{"formula": "Si-N bond breaking by F⁻(aq) in SiCN modeled as a SiF3-NHSi(CH3)3 cluster", "case": "3 added explicit waters, c(etchant) = 1 mol/L, along the associative path", "xc": "ωB97M-V/SMD//B3LYP-D4", "remark": "this method missed its lab check", "third-intermediate (adduct) electronic energy relative to the reactants at infinite separation [kJ/mol]": -137.2, "electronic energy ΔE of transition state 4 (Si–N bond rupture) referenced to the free reactants [kJ/mol]": -97.2, "product complex (PC) electronic energy relative to infinitely separated reactants [kJ/mol]": -118.9}
{"formula": "the aqueous cleavage of the Si-O bond of Si(OSi(OH)3)F2-OSi(OH)3 (a cluster model of SiO2) by HF2⁻", "case": "3 further explicit waters, etchant at 1 mol/L, associative path", "xc": "ωB97M-V/SMD//B3LYP-D4", "remark": "this method missed its lab check", "third-intermediate (adduct) electronic energy relative to the reactants at infinite separation [kJ/mol]": -107.5, "electronic energy ΔE of transition state 4 (Si–O bond rupture) referenced to the free reactants [kJ/mol]": -90.9, "product complex (PC) electronic energy relative to infinitely separated reactants [kJ/mol]": -107.5}